First-principles data

Q: What does r2SCAN give for an In atom (bonded to 5 O and 1 H; to 5 O without the defect; 2.10 Å from the defect) at interstitial H (charge -1; as H on metal; nearest metals In at 1.9 Å, In at 1.9 Å, In at 2.1 Å, In at 3.0 Å and In at 3.2 Å) in In-Zn-O in the amorphous phase (In:Zn at. ratio 5:1) (remark: not checked against measurements; a learned potential made the glass; usually not the lowest form at this charge; without the cell's charged background, about 0.2 eV higher per unit of positive charge; with the core hole its sign may differ)?
A: The initial-state chemical shift of the In 1s binding energy from its mean in the defect-free film is 0.23 eV and the initial-state indium 1s core-electron binding energy minus that of the same atom without the defect is 0.21 eV.